First-principles data

Zr₂HfN₃(001) (I4/mmm), slab thickness = 13.8 Å; DFT (PBE); work function 2.17 eV
Ag₃O₄(010) (P2₁/c), slab thickness = 13.8 Å; DFT (PBE); work function 6.06 eV